Simulation summary

Formula & Space group & System & Method & Remark & Binding energy E$_b$ (positive values indicate an attractive interaction) [eV] \\
\hline
Mo & Im$\bar{3}$m, #229 & pair of carbon and oxygen interstitials, 108-site supercell, 2.64 Å apart, sharing 2 host neighbours, C beside 6 Mo, O beside 4 Mo & PBEsol on rescaled r²SCAN geometries & not checked against measurements; the interaction reaches far, so further shells and periodic images may matter & 0.376 \\